DFT results

OH-terminated α-cristobalite SiO2(101) with 4.9 OH nm⁻² as single silanols, reaction O-TaCl2(OH)2* + H2O → O-TaCl(OH)3* + HCl (co-reactant's ligand exchange; following O-H* + TaCl5 → O-TaCl4* + HCl and then O-TaCl4* + H2O → O-TaCl3(OH)* + HCl and then O-TaCl3(OH)* + H2O → O-TaCl2(OH)2* + HCl; the grafted Ta is bonded to one O and one OH of the surface), 1.63 nm² cell
functional: HSE06-D3(BJ)//r²SCAN+rVV10
remark: r2SCAN+rVV10 missed its lab check on barriers; the saddle may be that of another motion
activation energy from the adsorbed state: 0.85 eV
energy of the activated complex with the isolated reactants taken as zero: 0.04 eV
reverse barrier from the adsorbed products: 0.04 eV
overall energy barrier including desorption (largest rise from any state to a subsequent one): 1.37 eV

otherwise H-covered Ge(001)-2×1, reaction Si2H5* → SiH* + SiH4(g) (elimination from an adsorbed fragment; the group's SiH3 leaves with one of its own H atoms) at the two atoms of one dimer (Ge-Si2H5 and Ge-H), 2.56 nm² cell
functional: RPBE//r²SCAN+rVV10
remark: not checked against measurements
activation barrier, largest rise from a minimum to a saddle: 1.89 eV

F/Si(100)-(2×1) with F-Si-Si-F dimers, etch step (*Si)2SiF2 + Br2(g) → (*Si)SiBrF2 + *SiBr (Br2 breaking the Si-Si back bond; once the site has reacted with 1 F2), 1.18 nm² cell
functional: r²SCAN+rVV10
remark: this method missed its lab check on barriers; a lower path may exist
activation energy from the adsorbed state: 0.64 eV
transition-state energy minus the sum of the isolated reactant energies: 0.37 eV
reverse barrier height: 1.80 eV
overall energy barrier (largest rise from any state to a later one): 0.64 eV